First-principles data

At the mBJ level, Zn2CdGa2GeO8 (Cm) shows a theoretical bandgap of 2.4 eV.